[ωB97M-V//ωB97X-D3(BJ)] gaseous Co(EtCp)(OH), name: (ethylcyclopentadienyl)(hydroxo)cobalt: change in the anion's energy on relaxing from the neutral's geometry = -0.14 eV
[ωB97M-V//ωB97X-D3(BJ)] gaseous Ni(OH)(dmamp), name: (1-dimethylamino-2-methyl-2-propoxo)(hydroxo)nickel: change in the anion's energy on relaxing from the neutral's geometry = -0.27 eV